When the reaction CCHCHCCHC(C)O* → CCHCHCCHCC* + O* on Rh(211) is calculated with r²SCAN+rVV10//rev-vdW-DF2 (remark: the same calculation in rev-vdW-DF2 missed its lab check; the slab's lower magnetic state isn't used), the activation barrier from the adsorbed reactant is 0.96 eV.

When a C atom (bonded to H and 2 C; one of 5 alike) of intact adsorbed aniline on amorphous HfO2 with 6.7 F per nm² (coverage 0.84 per nm²) is calculated with HSE06 ΔSCF on r²SCAN+rVV10 geometries (remark: not checked against measurements; one small patch, and a learned potential made the glass; the surface is metastable, as it has a lower form), the core-level C 1s binding-energy shift (relative to C bonded to H and 2 C in gaseous aniline, 1.39 and 1.39 Å from its heavy neighbours) is 0.68 eV.

When aqueous-phase [MoOF4(HF)] (S = 0 state in a distorted octahedral environment) is calculated with ωB97M-V/SMD//B3LYP-D4 with no outer waters, the HOMO energy is -13.720 eV, the LUMO energy (may be a diffuse state) is -2.368 eV, the continuum solvation energy is -34.0 kJ/mol and the dipole moment is 2.71 D.

We ran PBEsol ΔSCF on r²SCAN geometries on interstitial O next to interstitial O in alpha-Al2O3 in R-3c (charge -2, atom: O with 4 Al at 1.86 to 1.91 Å and 5 O at 2.22 to 2.39 Å, part of the defect) (remark: such values missed their lab check) and found that its core-level O 1s binding-energy shift (relative to the perfect crystal) is -2.00 eV.

When rutile-structured TiO2 with Ti-site Si substitution (1 in 8 f.u.) ((110) film coherently strained to IrO2, space group Cm) is calculated with PBEsol (remark: not checked against measurements; for one orientation of the dopants), the strain energy relative to the stress-free cell is 186.5 meV per formula unit, the mean in-plane stress (positive if tensile) is 9.2 GPa, the strain imposed on the film's plane through the basal lattice constant (positive if tensile) is -1.72 % and the strain imposed on the film's plane through lattice constant c (positive if tensile) is 8.28 %.

We ran optB88-vdW//rev-vdW-DF2 on CH3CH2I adsorbed on Ru(0001) (remark: the same calculation in rev-vdW-DF2 missed its lab check) and found that its adsorption energy (negative if bound) is -1.40 eV and its formation energy (against CH4(g), HI(g) and H2(g)) is -0.19 eV.

We ran ωB97M-V/SMD//B3LYP-D4 on the second transition state in the aqueous cleavage of the Si-O bond of Si(CH3)3-OSiH3 (a cluster model of a low-k organosilicate) by HO2⁻ (keeping its O-O bond) (3 further explicit waters, etchant at 1 mol/L, associative path; at this point: Si-O breaks) and found that its Si-O Wiberg bond order (bond to the leaving group) is 0.22, its intrinsic atomic orbital charge on the central Si is 1.52 e and its intrinsic atomic orbital charge on the leaving O is -1.02 e.

When the reaction O-H* + CoCp2 → O-Co(C5H5)* + CpH (first ligand exchange) on α-cristobalite SiO2(101) surface with a single-silanol density of 4.9 nm⁻² (slab model with a 1.63 nm² lateral cell) is calculated with HSE06-D3(BJ)//r²SCAN+rVV10 with a ωB97M-V cluster correction (remark: r2SCAN+rVV10 missed its lab check on barriers; a higher saddle may lie on the way; a spin crossing wasn't calculated), the activation barrier (from the adsorbed state) is 1.28 eV, the transition-state energy (relative to the separated reactants) is 0.52 eV and the reverse barrier (from the adsorbed products) is 0.78 eV.

When the etch step (*N)HfF3 + HF(g) → *NH + HfF4(g) (HF breaking the last Hf-N back bond; once the site has reacted with 2 HF; Hf in place of the reacting Si atom; the site also has a dative bond to *NH2) on NH2/NH-terminated β-Si3N4(0001) (6.0 NH2/nm², 6.0 NH/nm²) (simulation box with 1.50 nm² in-plane area) is calculated with RPBE//r²SCAN+rVV10 (remark: not checked against measurements), the reaction energy (from the separated reactants to the separated products) is -0.53 eV.

When fluorine in an interstitial position in 2H-MoSe2 (at the chemical-potential limit giving the lowest formation energy, Δμ(F) = -2.8 eV (elemental reference)) is calculated with r²SCAN+rVV10 with HSE06 band edges + a hydrogenic model with r²SCAN's band mass (remark: a lower state may be missing; not checked against measurements), the formation energy with Fermi level at valence band top (charge 0) is 2.10 eV.

When CH2C(a) → CH2(a) + C(a) on PtSi(011) (Si termination, b < a < c) is calculated with optB88-vdW//rev-vdW-DF2 (remark: not checked against measurements; the surface itself rearranges), the reaction energy (each species adsorbed separately) is 1.39 eV.

We ran r2SCAN on C_i at the Σ17 (1 -5 5)/(-7 -1 1) asymmetric GB of bcc Mo, 61.9° misorientation (site 48 of 64, sorted from most to least stable with an ML potential, 0.71 solute atoms nm⁻²) (remark: not checked against measurements) and found that its segregation energy from its most stable site in bulk Mo (negative if bound) is -0.47 eV.

We ran transition-state theory on rev-vdW-DF2//r²SCAN+rVV10 on the etch step *NiBr + *Br → NiBr2(g) (the Ni is an adatom, and takes Br from the terrace) on NiAl(110), terrace coverage 1.1 Br/nm² (periodic surface cell, 0.92 nm² in area) (remark: not checked against measurements; the products lie above the transition state) and found that its log10 of the rate constant of crossing the barrier in s⁻¹ (25 °C) is 10.3, its log10 of the rate constant of crossing the barrier in s⁻¹ (250 °C) is 11.3 and its log10 of the rate constant of crossing the barrier in s⁻¹ (600 °C) is 11.8.

When a copper atom occupying a boron lattice site in cubic BN is calculated with DD-RSH-CAM, the distance from the Cu atom to its nearest neighbour, N (charge -2) is 1.83 Å and the displacement of the Cu atom from the lattice site (charge -2) is 0.01 Å.

We ran r²SCAN+rVV10 on a MoS2–WS2 bilayer stacked AbA–CbC with the upper WS2 layer rotated in plane by 180° (stacking written bottom first, anions in caps, coherently strained layers, applied Ez = D/ε_0 with +z up the layer normal, fixed geometry) (remark: not checked against measurements) and found that its out-of-plane electronic polarizability per area over ε0 (slope of the potential step against the field) is 10.20 Å.

When dissociative electron ionisation of isolated SnCl(OH)2 (products: SnCl(OH), OH⁺, 2 e⁻) is calculated with B2GP-PLYP-D3(BJ)//ωB97X-D3(BJ) (remark: not checked against measurements), the thermochemical threshold energy at 0 K is 14.61 eV.